Calculated properties

Neutral N at an interstitial site in orthorhombic ScGe3 in Cmcm, no. 63 (32-site supercell) was studied in PBEsol, where its mean density of states in a window of roughly ±0.4 eV centred on E_F equals 0.325 states/eV per atom.
A W-for-Sc substitution in tetragonal ScZrRh2 in P4/mmm, no. 123 (1 of 8 replaced) was studied in TM, where its mean density of states in a window of roughly ±0.4 eV centred on E_F equals 0.667 states/eV per atom.
Si substituting for Al in In3Al2P5 in C2/m (1 in 6) was studied in PBEsol, where its mean density of states in a window of roughly ±0.4 eV centred on E_F equals 0.409 states/eV per atom.
Within PBEsol, a P-for-Se substitution in monoclinic Y4CSeS2 in P2/m, no. 10 (with 25% phosphorus) is found to have a mean density of states in a window of roughly ±0.4 eV centred on E_F of 0.269 states/eV per atom.
A neutral Ga-on-Hf antisite in cubic HfMn4Ga in F-43m, no. 216 (24-site supercell) was studied in HSE06, where its mean density of states in a window of roughly ±0.4 eV centred on E_F equals 0.387 states/eV per atom, its near-E_F spin polarization equals 3.40 %, its total spin magnetic moment of the cell equals 54.15 μ_B and its largest on-site spin moment equals 3.582 μ_B.
monoclinic LaPtGe2 in P21/m, no. 11 was studied in PBEsol, where its mean density of states in a window of roughly ±0.4 eV centred on E_F equals 0.388 states/eV per atom.
Within r²SCAN, trigonal NiPd3Pt4Bi8 in P-3m1, no. 164 is found to have a mean density of states in a window of roughly ±0.4 eV centred on E_F of 0.483 states/eV per atom and a mixing energy relative to NiPtBi2 and PdPtBi2 in the P-3m1 structure of 7.236 meV/atom.
Within HSE06, a neutral Zn-on-Rh antisite in orthorhombic MgY3Ir2RhZn2 in Amm2, no. 38 (36-site supercell) is found to have a mean density of states in a window of roughly ±0.4 eV centred on E_F of 0.452 states/eV per atom.
Within HSE06, a neutral In interstitial in La10In3Sb3 in P-62m (32-atom cell) is found to have a mean density of states in a window of roughly ±0.4 eV centred on E_F of 0.763 states/eV per atom.
Within HSEsol, an In-for-Ga substitution in tetragonal SrAu2ZnGa in I-4m2, no. 119 (1 of 5 replaced) is found to have a mean density of states in a window of roughly ±0.4 eV centred on E_F of 0.408 states/eV per atom.
Within HSE06, rhombohedral Pt3In4 in R-3m, no. 166 is found to have a mean density of states in a window of roughly ±0.4 eV centred on E_F of 0.340 states/eV per atom.
Within r2SCAN+SOC, the neutral Pt self-interstitial in rhombohedral Ca4Pt3 in R-3m, no. 166 (28-site supercell) is found to have a mean density of states in a window of roughly ±0.4 eV centred on E_F of 0.324 states/eV per atom.
Within OFR2, a Pb-for-Al substitution (14-fold site) in tetragonal PtNi2Al3 in P4/mmm, no. 123 (1 of 12 replaced) is found to have a mean density of states in a window of roughly ±0.4 eV centred on E_F of 0.400 states/eV per atom.
A neutral Pt-site vacancy (next to 1 Pt and 7 Sn) in rhombohedral Pt3Sn4 in R-3m, no. 166 (28-site supercell) was studied in MS1, where its mean density of states in a window of roughly ±0.4 eV centred on E_F equals 0.358 states/eV per atom.
Within r²SCAN, a Sb-for-Bi substitution in tetragonal ZrPd6Bi in P4/mmm, no. 123 (1 of 4 replaced) is found to have a mean density of states in a window of roughly ±0.4 eV centred on E_F of 0.407 states/eV per atom.
Within optB88-vdW, PtCu5 in Cm is found to have a mean density of states in a window of roughly ±0.4 eV centred on E_F of 0.363 states/eV per atom.
A Ga-for-Ge substitution (next to 4 Si) in monoclinic Sn3Ge2Si7 in Cm, no. 8 (1 of 6 replaced) was studied in HSE06, where its mean density of states in a window of roughly ±0.4 eV centred on E_F equals 0.056 states/eV per atom.
A Li-for-Zn substitution (site 3 of 3) in monoclinic SrZn3 in C2/m, no. 12 (1 of 27 replaced) was studied in PBEsol, where its mean density of states in a window of roughly ±0.4 eV centred on E_F equals 0.488 states/eV per atom.
Within HSE06, orthorhombic Ti2MoWGe4Si4 in C222, no. 21 is found to have a mean density of states in a window of roughly ±0.4 eV centred on E_F of 0.231 states/eV per atom, an isotropic shear modulus μ (Hill approximation) of 117.6 GPa, an isotropic Young's modulus in the Voigt–Reuss–Hill (VRH) scheme of 284.1 GPa, a maximum phonon frequency at Γ (simulation cell) of 412.1 1/cm, a mixing energy relative to TiWGe2Si2 and TiMoGe2Si2 in the F222 structure of -0.154 meV/atom and a Hill-averaged Poisson ratio of 0.208.
A Ga-for-In substitution in hexagonal Sc10In3Te3 in P-62m, no. 189 (1 of 6 replaced) was studied in HSE06, where its mean density of states in a window of roughly ±0.4 eV centred on E_F equals 0.577 states/eV per atom.
K substituting for Sr in Sr2PdAg in P4/mmm (1 in 16) was studied in PBEsol, where its mean density of states in a window of roughly ±0.4 eV centred on E_F equals 0.439 states/eV per atom.
Within LDA, Cu3AsSe4 in P-43m is found to have a mean density of states in a window of roughly ±0.4 eV centred on E_F of 0.485 states/eV per atom.
Within r2SCAN+SOC, Ca3Ta3WN7Cl in Cm (close pair) is found to have a mean density of states in a window of roughly ±0.4 eV centred on E_F of 0.346 states/eV per atom.
A neutral Nb-site vacancy (site 2 of 2) in orthorhombic Nb2MoVS8 in Pmm2, no. 25 (24-site supercell) was studied in r2SCAN+D3(BJ), where its mean density of states in a window of roughly ±0.4 eV centred on E_F equals 0.404 states/eV per atom, its near-E_F spin polarization equals 18.90 %, its total spin magnetic moment of the cell equals 1.305 μ_B and its largest on-site spin moment equals 0.934 μ_B.
Within HSE06, TiCu5Ag3 in Imm2 is found to have a mean density of states in a window of roughly ±0.4 eV centred on E_F of 0.503 states/eV per atom.
rhombohedral Ge2SiC in R3m, no. 160 was studied in rev-vdW-DF2, where its mean density of states in a window of roughly ±0.4 eV centred on E_F equals 0.139 states/eV per atom.
The neutral C self-interstitial in trigonal Hf3Ti2W3C4 in P3m1, no. 156 (48-site supercell) was studied in PBEsol, where its mean density of states in a window of roughly ±0.4 eV centred on E_F equals 0.715 states/eV per atom.
Within HISS, WAl5 in P6322 is found to have a mean density of states in a window of roughly ±0.4 eV centred on E_F of 0.149 states/eV per atom.
trigonal Ba6PtNi in P-31c, no. 163 was studied in SCAN+rVV10, where its mean density of states in a window of roughly ±0.4 eV centred on E_F equals 0.813 states/eV per atom.
Within PBEsol, neutral H at an interstitial site in rhombohedral Ca2RhPt3 in R-3m, no. 166 (24-site supercell) is found to have a mean density of states in a window of roughly ±0.4 eV centred on E_F of 0.542 states/eV per atom.
A Pb-for-La substitution in orthorhombic La2NiO4 in Cmce, no. 64 (with 12.5% lead) was studied in r²SCAN, where its mean density of states in a window of roughly ±0.4 eV centred on E_F equals 0.045 states/eV per atom and its near-E_F spin polarization equals 95.51 %.
Within LDA, orthorhombic Pt4Zn2CdAl in Amm2, no. 38 (remark: doubtful) is found to have a mean density of states in a window of roughly ±0.4 eV centred on E_F of 0.240 states/eV per atom.